tetragonal BiFSe2Sr [P4/nmm], nanosheet, 2 layers thick by r²SCAN+D4 => calculated bandgap energy 0.62 eV
triclinic FeNi3Pd [P-1] by HSE12s => calculated bandgap energy 0.00 eV